Calculations on gaseous Si(vinyl)F2 (name: difluoro(vinyl)silicon) with ωB97M-V//ωB97X-D3(BJ) yield a Si 3p contribution to the orbital occupied by the extra electron at the optimized anion geometry of 41 %, a Si 3s contribution to the orbital occupied by the extra electron at the optimized anion geometry of 29 %, a F 2p contribution to the orbital occupied by the extra electron at the optimized anion geometry of 10 %, a C 2p contribution to the orbital occupied by the extra electron at the optimized anion geometry of 8 %, a fraction of the relaxed anion's excess-electron orbital outside the occupied free-atom shells of 5 % and an RMS radius of the excess-electron orbital in the relaxed anion of 1.8 Å. With ωB97M-V//ωB97X-D3(BJ), we obtain for gaseous SiHClBrI (name: bromochloroiodosilane) a Si 3p contribution to the orbital occupied by the extra electron at the optimized anion geometry of 26 %, an I 5p contribution to the orbital occupied by the extra electron at the optimized anion geometry of 24 %, a Si 3s contribution to the orbital occupied by the extra electron at the optimized anion geometry of 23 %, a Br 4p contribution to the orbital occupied by the extra electron at the optimized anion geometry of 16 %, a Cl 3p contribution to the orbital occupied by the extra electron at the optimized anion geometry of 5 % and an RMS radius of the excess-electron orbital in the relaxed anion of 2.4 Å. With ωB97M-V//ωB97X-D3(BJ), we obtain for gaseous SiMe2Br (name: bromodimethylsilicon) a Si 3p contribution to the orbital occupied by the extra electron at the optimized anion geometry of 50 %, a Si 3s contribution to the orbital occupied by the extra electron at the optimized anion geometry of 23 %, a Br 4p contribution to the orbital occupied by the extra electron at the optimized anion geometry of 9 %, a C 2p contribution to the orbital occupied by the extra electron at the optimized anion geometry of 7 %, a H 1s contribution to the orbital occupied by the extra electron at the optimized anion geometry of 6 % and an RMS radius of the excess-electron orbital in the relaxed anion of 2.0 Å. Calculations on gaseous SiH(NMe2)2 (name: bis(dimethylamido)hydridosilicon) with ωB97M-V//ωB97X-D3(BJ) yield a Si 3p contribution to the orbital occupied by the extra electron at the optimized anion geometry of 62 %, a Si 3s contribution to the orbital occupied by the extra electron at the optimized anion geometry of 22 %, a H 1s contribution to the orbital occupied by the extra electron at the optimized anion geometry of 5 % and an RMS radius of the excess-electron orbital in the relaxed anion of 1.8 Å. Calculations on gaseous SiHF2 (name: difluorosilyl radical) with ωB97M-V//ωB97X-D3(BJ) yield a Si 3p contribution to the orbital occupied by the extra electron at the optimized anion geometry of 47 %, a Si 3s contribution to the orbital occupied by the extra electron at the optimized anion geometry of 26 %, a H 1s contribution to the orbital occupied by the extra electron at the optimized anion geometry of 12 %, a F 2p contribution to the orbital occupied by the extra electron at the optimized anion geometry of 11 % and an RMS radius of the excess-electron orbital in the relaxed anion of 1.7 Å. Calculations on gaseous SiClI (name: chloroiodosilylene) with ωB97M-V//ωB97X-D3(BJ) yield a Si 3p contribution to the orbital occupied by the extra electron at the optimized anion geometry of 83 %, an I 5p contribution to the orbital occupied by the extra electron at the optimized anion geometry of 8 %, a Cl 3p contribution to the orbital occupied by the extra electron at the optimized anion geometry of 7 % and an RMS radius of the excess-electron orbital in the relaxed anion of 2.0 Å. With ωB97M-V//ωB97X-D3(BJ), we obtain for gaseous Si(NMe2)3 (name: tris(dimethylamido)silicon) a Si 3p contribution to the orbital occupied by the extra electron at the optimized anion geometry of 45 %, a Si 3s contribution to the orbital occupied by the extra electron at the optimized anion geometry of 21 %, a N 2p contribution to the orbital occupied by the extra electron at the optimized anion geometry of 20 %, a H 1s contribution to the orbital occupied by the extra electron at the optimized anion geometry of 5 %, a C 2p contribution to the orbital occupied by the extra electron at the optimized anion geometry of 4 % and an RMS radius of the excess-electron orbital in the relaxed anion of 2.0 Å. With ωB97M-V//ωB97X-D3(BJ), we obtain for gaseous Si(OMe)2(OiPr) (name: isopropoxodimethoxosilicon) a Si 3p contribution to the orbital occupied by the extra electron at the optimized anion geometry of 39 %, a Si 3s contribution to the orbital occupied by the extra electron at the optimized anion geometry of 30 %, an O 2p contribution to the orbital occupied by the extra electron at the optimized anion geometry of 20 %, a C 2p contribution to the orbital occupied by the extra electron at the optimized anion geometry of 5 % and an RMS radius of the excess-electron orbital in the relaxed anion of 1.8 Å. With ωB97M-V//ωB97X-D3(BJ), we obtain for gaseous Si(NH2)(OMe) (name: amido(methoxo)silicon) (remark: more diffuse functions might bind the anion more; the ion is at best metastable) a Si 3p contribution to the orbital occupied by the extra electron at the optimized anion geometry of 86 %, an O 2p contribution to the orbital occupied by the extra electron at the optimized anion geometry of 6 %, a fraction of the relaxed anion's excess-electron orbital outside the occupied free-atom shells of 5 % and an RMS radius of the excess-electron orbital in the relaxed anion of 2.3 Å. Calculations on gaseous SiH(NSi2H6) (name: (disilylamido)hydridosilicon) with ωB97M-V//ωB97X-D3(BJ) yield a Si 3p contribution to the orbital occupied by the extra electron at the optimized anion geometry of 91 %, a N 2p contribution to the orbital occupied by the extra electron at the optimized anion geometry of 6 % and an RMS radius of the excess-electron orbital in the relaxed anion of 2.1 Å. With ωB97M-V//ωB97X-D3(BJ), we obtain for gaseous SiMe2(NCO) (name: (isocyanato)dimethylsilicon) a Si 3p contribution to the orbital occupied by the extra electron at the optimized anion geometry of 54 %, a Si 3s contribution to the orbital occupied by the extra electron at the optimized anion geometry of 22 %, a C 2p contribution to the orbital occupied by the extra electron at the optimized anion geometry of 9 %, a H 1s contribution to the orbital occupied by the extra electron at the optimized anion geometry of 6 % and an RMS radius of the excess-electron orbital in the relaxed anion of 2.0 Å. With ωB97M-V//ωB97X-D3(BJ), we obtain for gaseous SiHFI (name: fluoroiodosilyl radical) a Si 3p contribution to the orbital occupied by the extra electron at the optimized anion geometry of 41 %, a Si 3s contribution to the orbital occupied by the extra electron at the optimized anion geometry of 23 %, an I 5p contribution to the orbital occupied by the extra electron at the optimized anion geometry of 20 %, a H 1s contribution to the orbital occupied by the extra electron at the optimized anion geometry of 8 %, a F 2p contribution to the orbital occupied by the extra electron at the optimized anion geometry of 5 % and an RMS radius of the excess-electron orbital in the relaxed anion of 2.0 Å.